Simulation summary

HfO2(-111) (monoclinic, clean surface), Hf atom (in Cl2Hf; bonded to 2 Cl, and to 3 O of the surface) of the adsorbed product of the step HfCl3* → HfCl2* + Cl* (earlier: HfCl4 dissociates at its bond to Cl), coverage 0.76 per nm²
functional: HSE06 ΔSCF on r²SCAN+rVV10 geometries
remark: its lab check passed, but had no case like this; its calibration, in a metal, may not carry over; the product may have lower forms; less sure for a transition metal in a compound
Hf 4f7/2 core ionization energy (relative to the vacuum level of the surface with no adsorbate, calibrated using one experimental peak): 21.67 eV

SiO2(101) (α-cristobalite, single SiOH: 4.9 nm⁻²), Hf atom (in C6H20HfN3O3Sn; bonded to 2 O and 3 N) of the adsorbed product of the step Sn-O-H* + Hf(NMe2)4 → Sn-O-Hf(NMe2)3* + HNMe2 (earlier: SnCl4 binds at O-H and loses Cl as HCl, then H2O replaces the grafted group's Cl with OH, releasing HCl (three times)), coverage 0.61 per nm²
functional: r²SCAN ΔSCF on r²SCAN+rVV10 geometries
remark: its lab check passed, but had no case like this; its calibration, in a metal, may not carry over; the product may have lower forms; less sure for a transition metal in a compound
Hf 4f7/2 core ionization energy (relative to the vacuum level of the surface with no adsorbate, calibrated using one experimental peak): 21.58 eV